Computed values

Formula & Case & Functional & Remark & ε(+2/-2) − E$_{VBM}$, a-La$_2$O$_3$ [eV] \\
\hline
oxygen interstitial near the heterointerface of an amorphous La$_2$O$_3$ film on amorphous SiO$_2$ & 3.2 Å deep in the a-La$_2$O$_3$ layer measured from interface 1, with bonds to 4 La and 1 O when charged +2, and to 4 La when charged -2 & TASK & one site in one model; includes a wider rearrangement of the stack; the defect moves or rebonds away from this site; not converged with the cell's size; its depth differs with its charge; the same calculation in HSE06 missed its lab check & 0.88 \\